MoTiCrO$_{6}$ [P4$_{2}$nm] / r2SCAN+U / abs(C$_{Q}$) for Ti: 14.6 MHz / highest nuclear quadrupole resonance frequency of titanium: 3.07 MHz / principal EFG component V$_{zz}$ at the Mo site: 7.13 ×10²¹ V/m² / electric field gradient asymmetry η at the molybdenum nucleus: 0.68 / abs(C$_{Q}$) for Mo: 3.79 MHz / highest nuclear quadrupole resonance frequency of molybdenum: 1.06 MHz
Li4IBrCl2 [Pmn21] / r2SCAN+rVV10 / abs(C$_{Q}$) for Br: 22.8 MHz / highest nuclear quadrupole resonance frequency of bromine: 12.5 MHz / principal EFG component V$_{zz}$ at the Cl site: 1.22 ×10²¹ V/m² / electric field gradient asymmetry η at the chlorine nucleus: 0.66 / abs(C$_{Q}$) for Cl: 2.41 MHz / highest nuclear quadrupole resonance frequency of chlorine: 1.29 MHz